1. BaPb2SnBr8 [P2/m, #10]: r2SCAN shifted to the HSE06 gap+SOC long-wavelength refractive index 2.14, ε_inf 4.60, n at 589 nm 2.30, birefringence Δn at long wavelengths 0.050, birefringence (λ = 589 nm) 0.049, direct optical absorption onset E_onset at 1 μm⁻¹ 2.71 eV
2. Ba2TiMoO6 [I4/mmm, #139]: r2SCAN+U electric field gradient V_zz at Ba 1.96 ×10²¹ V/m², EFG asymmetry parameter η at the Ba site 0.00, Ba quadrupolar coupling constant C_Q (absolute value) 11.2 MHz, max. NQR freq. (Ba) 5.58 MHz, electric field gradient V_zz at Ti -2.56 ×10²¹ V/m², EFG asymmetry parameter η at the Ti site 0.00
3. La2MnRu2 [Immm, #71]: r2SCAN n(La 5d) per atom summed over filled states 2.2, La 5d-band center vs. E_F (occupied states) -2.16 eV, n(La 4f) per atom summed over filled states 0.2, La 4f-band center vs. E_F (occupied states) -1.48 eV, n(Mn 3d) per atom summed over filled states 5.4, Mn 3d-band center vs. E_F (occupied states) -3.13 eV
4. Ni2Zn3Sn2 [P6_3/mmc, #194]: r2SCAN n(Ni 3d) per atom summed over filled states 9.0, Ni 3d-band center vs. E_F (occupied states) -2.03 eV, n(Zn 3d) per atom summed over filled states 10, Zn 3d-band center vs. E_F (occupied states) -7.68 eV, n(Sn 5s) per atom summed over filled states 1.6, Sn 5s-band center vs. E_F (occupied states) -7.70 eV
5. Fe2Ni3Rh4 [C2/m, #12]: r2SCAN unscreened plasma frequency 4.69 eV, Fermi velocity v_F (rms) 3.50 ×10⁵ m/s, ρλ 9.33 ×10⁻¹⁶ Ω m², minimum plasma energy ħω_p 3.86 eV, largest principal value of ω_p 5.80 eV, ρ × λ (best axis) 6.02 ×10⁻¹⁶ Ω m²
6. Na2BaSi2O6 [P21]: r2SCAN electron density-of-states effective mass 0.46 m_e, electron effective density of states (Nc) at room temperature 7.9e+18 per cm³, energy separation to the next conduction band 0.76 eV, hole effective mass 4.6 m_e, m_h* (DOS) 8.1 m_e, 300 K effective density of valence-band states N_V 5.8e+20 per cm³
7. LaBiO2Cl2 [P4mm, #99]: r2SCAN shifted to the HSE06 gap+SOC direct optical absorption onset E_onset at 1 μm⁻¹ 3.50 eV, calculated offset of the absorption onset above the band gap 0.36 eV, direct optical absorption onset E_onset at 10 μm⁻¹ 4.09 eV, absorption coefficient at 589 nm from direct transitions 0.00 per μm, ideal solar cell efficiency for a 0.5 μm thick absorber with direct absorption only 1.1 %
8. BaSrDyNbO6 [P-1, #2]: r2SCAN electron effective mass 0.93 m_e